First-principles data

subsurface interstitial Cl under the Al/Sc-terminated Al3Sc(111) surface, 1.1 Cl atoms/nm², most stable site 2.15 to 4.3 Å deep by rev-vdW-DF2 (remark: a host atom moved far off its site) -> height of Cl above the clean surface's top atoms -3.65 Å, distance from Cl to the nearest Al 2.29 Å, distance from Cl to the nearest Sc 2.50 Å, Bader charge of Cl -1.28 e
amorphous InGaZnO4 (cooled at 270 K/ps), In atom (neighbours O at 2.04, 2.25 and 2.36 Å; H at 1.92 Å; nearest metal In at 3.30 Å; 1.8 Å from the defect) with the most spin in its sphere at an O vacancy holding one H (charge 0; as H on metal; the missing O was bonded to 2 In and 1 Zn; nearest metals In at 1.8 Å, In at 2.0 Å, In at 2.6 Å, Ga at 3.2 Å and Ga at 3.3 Å) by LAK on r2SCAN geometries (remark: a learned potential made the glass; this form is never the stable one in HSE06) -> net s spin on the atom (in its PAW sphere) 0.143 electrons, net p spin on the atom (in its PAW sphere) 0.101 electrons, net d spin on the atom (in its PAW sphere) -0.002 electrons
copper dialuminide (CuAl<sub>2</sub>) [I4/mcm, no. 140], migration of the sulfur interstitial by PBEsol on rescaled r2SCAN geometries (remark: not checked against measurements) -> migration barrier for diffusion in three dimensions (without zero-point energy) 1.68 eV, migration barrier for diffusion in three dimensions (with zero-point energy from r2SCAN) 1.66 eV
a-InGaZnO (In:Ga:Zn = 1:2:1), In atom (bonded to 5 O at 2.06 to 2.53 Å), quenched, defect-free, sample ID 2 by r²SCAN (remark: such values missed their lab check, which had only other elements; a learned potential made the glass) -> quadrupole coupling C_Q of ¹¹⁵In -213 MHz, field-gradient asymmetry η 0.81
reaction Co(acac)3(g) + 9/2 SiH2I2(g) → CoSi2(s) + 5/2 SiI2(g) + 9/2 C2H2(g) + 6 CO(g) + 21/2 H2(g) + 4 I(g), acac: acetylacetonate by ωB97M(2) with measured sublimation enthalpies and rev-vdW-DF2's formation energy of the solid (remark: the same calculation in ωB97M-V missed its lab check) -> reaction enthalpy at 298 K 25.85 eV
CaF2 [Fm-3m], Li migration by the interstitial mechanism, path: the lowest for long-range travel, charge +1 by r²SCAN (remark: not checked against measurements) -> migration barrier at a hydrostatic volume change of -1.5% 1.311 eV, migration barrier at a hydrostatic volume change of +1.5% 1.146 eV, migration barrier at -2% biaxial strain in the (001) plane in the most favourable orientation 1.365 eV, migration barrier at +2% biaxial strain in the (001) plane in the most favourable orientation 1.043 eV, migration barrier at -1% strain under uniaxial stress along [110] in the most favourable orientation 1.203 eV, migration barrier at +1% strain under uniaxial stress along [110] in the most favourable orientation 1.162 eV
amorphous Si3N4 with 4.3 NH2 and 4.3 NH per nm², reaction [C5H7O2]* + TiCl4 → Cl* + [C5H7O2]TiCl3 at a full inhibitor layer of acetylacetone (enol) (bound by Hacac + NH2* → C5H7O2* + NH3; 3.4 per nm²), less one molecule per cell,, 1.16 nm² cell by r2SCAN+rVV10 (remark: one patch of a glass that a learned potential made; the slab has a lower form) -> Bader charge of the reacting Si atom at the transition state 3.10 e, Bader charge of the reacting O atom at the transition state -1.29 e, Bader charge of the reacting Ti atom at the transition state 2.14 e, Bader charge of the reacting Cl atom at the transition state -0.64 e
dried a-SiO<sub>2</sub> with strained, exposed Si atoms and 1.4 free OH groups per nm², surface Si atom (bonded to 3 O, and to F of the adsorbate; 1.5 Å below the adsorbate-free surface's top heavy atom) beside reacted WF6 (split into F5W (on O) and F (on Si)), θ = 0.69 nm⁻² by r2SCAN on r2SCAN+rVV10 geometries (remark: one small patch, and a learned potential made the glass; the surface is metastable, as it has a lower form; other products may be lower) -> Bader charge of Si (ground state) 3.25 e, Bader charge of Si (with the core hole, counting its charge) 3.54 e